{"compound": "(001) hafnium germanate surface", "space_group": "I41/a", "system": "10.4 Å film", "method": "DFT-LDA", "electron affinity [eV]": 4.09}
{"compound": "(110) zinc-blende magnesium selenide surface", "system": "8.4 Å film", "method": "GGA-PBEsol", "electron affinity [eV]": 3.55}
{"compound": "(11-20) BeZn2S3 surface", "space_group": "P3m1", "system": "7.3 Å film", "method": "DFT-LDA", "electron affinity [eV]": 3.57}
{"compound": "(010) scandium orthotantalate surface", "space_group": "P-1", "system": "5.1 Å film", "method": "revTPSS", "electron affinity [eV]": 1.06}
{"compound": "calcium difluoride", "system": "film with its surfaces parallel to the (111) planes, about 13 Å thick, with Br for the outermost F", "method": "GGA-PBEsol", "electron affinity [eV]": 3.37}
{"compound": "In3P2As", "space_group": "P3m1", "system": "(11-20) surface, 8.4 Å film", "method": "r2SCAN meta-GGA", "electron affinity [eV]": 3.89}
{"compound": "(001) lead diiodide surface", "space_group": "P42/mnm", "system": "9.5 Å film", "method": "DFT-LDA", "electron affinity [eV]": 4.11}
{"compound": "Bi2Sb2SeTe5", "space_group": "Pm", "system": "two-dimensional (2D) nanosheet, 3 layers", "method": "PBE+D3(BJ)", "remark": "doubtful", "electron affinity [eV]": 4.58}